First-principles data

With r2SCAN, we obtain for Rb2LuGaBrCl5 [P1] (remark: doubtful: the cell and its end members may not have kept one structure) an energy of mixing from Rb2LuGaBr6 and Rb2LuGaCl6 in the R-3 structure of -1.473 meV/atom.